First-principles data

* the aqueous cleavage of the In-P bond of In(OH)2(H2O)-PH2 (a cluster model of InP) by OH⁻, 6 further explicit waters, etchant at 1 mol/L, hydrolysis: LC-ωPBE-D3(BJ)/SMD//B3LYP-D4 (remark: this method missed its lab check; includes the metal's uptake of water; the metal may hold too few waters) Gibbs energy change ΔG for forming the prereaction complex from the separated reactants at 25 °C -46.4 kJ/mol, ΔG_TS1 vs. separate reactants (In-P breaking, 25 °C) 54.0 kJ/mol, free energy of the intermediate referenced to the isolated reactants, bond broken with no new group other than water on the metal, T = 25 °C 45.8 kJ/mol, G(TS2) − G(separated reactants) for H transfer at 25 °C 47.1 kJ/mol, ΔGPC relative to isolated reactants (T = 25 °C) -20.9 kJ/mol
* Ga_Si in ScSi(010) (Sc-terminated, site depth 0.4 Å), lattice parameters c < a < b: rev-vdW-DF2 (remark: run without spin, though it may be magnetic) Ga height above the topmost atoms of the clean surface -0.25 Å, Ga off-centering distance 0.14 Å, minimum Ga–Si interatomic distance 2.55 Å, minimum Ga–Sc interatomic distance 2.75 Å, q_Bader(Ga) -1.07 e, maximum host-atom displacement 0.04 Å
* bare Al(111), O atom (bonded to C; one of 2 alike) of intact adsorbed CoCp(CO)2, coverage 0.91 per nm²: r²SCAN ΔSCF on r²SCAN+rVV10 geometries (remark: not checked against measurements; partly dissociated, with a bond stretched by over 18%) ΔEB(O 1s) + Φ(adsorbate-free surface), relative to gaseous (C5H5)Co(CO)2, O bonded to C -2.45 eV, initial-state part of the O 1s shift (relative to O bonded to C in gaseous CoCp(CO)2, after adding the adsorbate-free surface's work function) -0.09 eV, final-state (screening) part of the O 1s shift (relative to O bonded to C in gaseous CoCp(CO)2, after adding the adsorbate-free surface's work function) -2.36 eV
* AuAl2 (Fm-3m), Ti migration by the vacancy mechanism, on Al's site, paired with a vacancy of Al: optB86b-vdW on r²SCAN geometries (remark: the same calculation in r2SCAN missed its lab check) Ea for diffusion at constant cv 0.96 eV
* water-solvated [Mg(NO3)(OH)(H2O)4] complex, octahedral, singlet, ligand bound by 1 O; ligand, in any protonation state: nitrate: ωB97M-V/SMD//B3LYP-D4 with no outer waters ligand O–Mg Wiberg bond order 0.09, Wiberg index for the magnesium–hydroxide bond 0.15, Mg–Ow Wiberg bond index (min) 0.08, max. WBI(Mg–OH2) 0.09
* gas-phase reaction Al(CH3)2Cl + CH3CH2OH → Al(CH3CH2O)(CH3)2 + HCl: ωB97X-D3(BJ) entropy of reaction at 298 K and 1 bar -16.6 J/(mol K), zero-point energy correction to the reaction enthalpy -10.4 kJ/mol
* amorphous InGaZnO_x (In/Ga/Zn molar ratio 1/1/2), interstitial H (charge 0; as H on metal; nearest metals Zn at 1.7 Å, Ga at 2.0 Å, Zn at 2.3 Å, Ga at 2.5 Å and Ga at 3.4 Å): HSE06 (remark: not checked against measurements; a learned potential made the glass; the structure isn't a minimum in HSE06) energy above the mean of the adjacent charge states, positive if this form is never stable, only the hydride counted at -1 2.21 eV
* HfZrO4 (Pc), Ti on Hf's site, net spin 0 μB at charge 0 and 1 μB at charge -1: r2SCAN generalized coordinate change ΔQ, charge states 0/-1 1.66 amu^½ Å, maximum atomic displacement between charge states 0 and -1 0.15 Å